{"formula": "LaZn3P3", "sg": "P63/mmc", "xc": "r²SCAN", "E_form [eV/atom]": -0.75}
{"formula": "Ti2FeNiSb2", "sg": "R3m", "case": "no spin", "xc": "GGA-PBE", "E_form [eV/atom]": -0.58}
{"formula": "Cs4CrAgAs3", "sg": "Pm", "xc": "r²SCAN+rVV10", "E_form [eV/atom]": -0.50}
{"formula": "ScMnPd2", "sg": "Fm-3m", "xc": "r²SCAN", "E_form [eV/atom]": -0.71}
{"formula": "NbI2Br2", "sg": "Cm", "xc": "r²SCAN+rVV10", "E_form [eV/atom]": -0.81}
{"formula": "TlLuSe2", "sg": "R-3m", "xc": "rev-vdW-DF2", "E_form [eV/atom]": -1.34}
{"formula": "MnGe", "sg": "P6/mmm", "xc": "r²SCAN", "E_form [eV/atom]": 0.01}
{"formula": "LiMnCrO4", "sg": "Imma", "xc": "r²SCAN", "E_form [eV/atom]": -2.31}
{"formula": "Tm2Ir3Cu", "sg": "P63/mmc", "xc": "r²SCAN", "E_form [eV/atom]": -0.74}
{"formula": "Li2AlBS4", "sg": "P21", "xc": "GGA-PBE", "E_form [eV/atom]": -1.01}
{"formula": "KAgC2O5", "sg": "P1", "xc": "r²SCANh", "E_form [eV/atom]": -1.36}
{"formula": "LiC3O6(PF6)", "sg": "R-3", "xc": "r²SCAN", "E_form [eV/atom]": -2.08}
{"formula": "Fr3SnBr5", "sg": "P63/mcm", "xc": "r²SCAN+rVV10", "E_form [eV/atom]": -1.58}
{"formula": "Li2BaS2", "sg": "I4/mmm", "xc": "r²SCANh", "E_form [eV/atom]": -1.88}
{"formula": "Ni(IO3)2", "sg": "P21", "measured": "Ni(IO3)2 (phase not stated): formation enthalpy -116.9 kcal/mol (298 K)", "xc": "r²SCAN+rVV10", "E_form [eV/atom]": -0.58}
{"formula": "Sr2GeSe4", "sg": "Ama2", "xc": "GGA-PBE", "E_form [eV/atom]": -1.31}
{"formula": "Ca13Ni6", "sg": "Im-3", "xc": "r²SCAN", "E_form [eV/atom]": 0.00}
{"formula": "NaMnF3", "sg": "Cmcm", "xc": "r²SCAN+U", "E_form [eV/atom]": -2.96}
{"formula": "CsRaF3", "sg": "R3c", "xc": "r²SCAN+rVV10", "E_form [eV/atom]": -3.55}
{"formula": "Cs3NiO2(O2)2", "sg": "C2/c", "xc": "r²SCAN+U", "E_form [eV/atom]": -1.09}
{"formula": "Ba2Rh9Zn2In6", "sg": "R-3m", "case": "no spin", "xc": "r²SCAN", "E_form [eV/atom]": -0.39}
{"formula": "AgCuB2S4", "sg": "I-4", "xc": "r²SCAN", "E_form [eV/atom]": -0.35}
{"formula": "Sr2ZrCl8", "sg": "P21/c", "xc": "r²SCAN+rVV10", "E_form [eV/atom]": -2.51}
{"formula": "NaSc(CO3)2", "sg": "R-3", "xc": "HSE06", "E_form [eV/atom]": -2.19}
{"formula": "ScMg2Ni", "sg": "Cmcm", "xc": "GGA-PBE", "E_form [eV/atom]": -0.21}
{"formula": "BaPbI2F2", "sg": "P4/nmm", "xc": "HSE06+D3", "E_form [eV/atom]": -2.35}
{"formula": "Rb2Fe2OCl6", "sg": "R-3m", "xc": "r²SCAN+U", "E_form [eV/atom]": -1.57}
{"formula": "Ni2CdB", "sg": "C2/m", "xc": "r²SCAN", "E_form [eV/atom]": -0.14}
{"formula": "Tl3CrWCl9", "sg": "R3m", "xc": "r²SCAN", "E_form [eV/atom]": -1.23}
{"formula": "VF3", "sg": "R-3c", "measured": "formation enthalpy -319 kcal/mol (298 K)", "xc": "HSE06+D3", "E_form [eV/atom]": -3.27}
{"formula": "Cs4EuSi2Te6", "sg": "C2", "xc": "GGA-PBE", "E_form [eV/atom]": -0.88}
{"formula": "VMoPd6", "sg": "P63/mmc", "xc": "r²SCAN", "E_form [eV/atom]": -0.13}